1. m-HfO2, Hf-site Ba next to Hf-site In: hybrid DFT (HSE06) (remark: the host may rearrange around Ba_Hf–In_Hf(0)) magnetic moment (q = 0) 1 μ_B